DFT results

monoclinic hafnium dioxide, Va(Hf)–Si(Hf) / hybrid DFT (HSE06) (remark: Si_Hf–v_Hf(-4) may not be converged; Si_Hf–v_Hf can rearrange into a lower defect; v_Hf(-4) may not be converged) / association energy (E_F at midgap, positive if bound): 2.36 eV